First-principles data

## monoclinic Hf0.5Zr0.5O2 (P21/c) alloyed with Ce at 6.25% of the metal sites, clamped to the polar phase's (111) plane at +2% biaxial strain, in its own lowest orientation, one quasi-random Hf15Zr15Ce2O64 cell
r2SCAN+rVV10 results
mean Bader charge of Ce: 2.40 e
mean Bader charge of Hf: 2.72 e
mean Bader charge of Zr: 2.68 e
mean Bader charge of O: -1.34 e

## Ce-substituted Pbca ZrO2 (antipolar orthorhombic), Ce/(all cations) = 6.25%, clamped to the polar phase's (001) plane at +1% biaxial strain, in its own lowest orientation, one quasi-random Zr30Ce2O64 cell
r2SCAN+rVV10 results
mean Bader charge of Ce: 2.41 e
mean Bader charge of Zr: 2.69 e
mean Bader charge of O: -1.34 e

## antipolar orthorhombic (Pbca) HfO2 with Ce on 12.5% of the cation sites, with the dopants filling adjacent cation planes in turn, normal to the polar phase's c axis, stress-free, Hf28Ce4O64 cell
r2SCAN+rVV10 results
mean Bader charge of Ce: 2.41 e
mean Bader charge of Hf: 2.73 e
mean Bader charge of O: -1.34 e

## polar orthorhombic (Pca21) Hf0.5Zr0.5O2 with Ce on 6.25% of the cation sites, stress-free, one quasi-random Hf15Zr15Ce2O64 cell
r2SCAN+rVV10 results
mean Bader charge of Ce: 2.41 e
mean Bader charge of Hf: 2.73 e
mean Bader charge of Zr: 2.69 e
mean Bader charge of O: -1.35 e